Within r2SCAN, an O atom (bonded to 2 In and 2 Zn; to 2 In and 1 Zn without the defect; 3.56 Å from the defect) at an O vacancy (charge 0; the missing O was bonded to 2 In and 1 Zn; nearest metals In at 1.7 Å, Zn at 1.8 Å, In at 1.9 Å, In at 3.3 Å and Zn at 3.3 Å) in a-InGaZnO (In:Ga:Zn = 3:1:1) (remark: not checked against measurements; a learned potential made the glass; it may ionize in a larger cell; includes a lasting rearrangement of the glass; with the core hole its sign may differ) is found to have an initial-state O 1s binding-energy shift (relative to its element's mean in the defect-free film) of 0.10 eV and an initial-state O 1s binding-energy shift (relative to the same atom without the defect) of 0.28 eV.